Calculated properties

Compound; Space group; Theory; me* [m_0]
triclinic C8H16Ag2N8Pt; P-1; r2SCAN+rVV10; 0.83